Simulation summary

## Cu2CrS4 (P-42m)
r²SCAN+rVV10 results
E_f: -0.49 eV per atom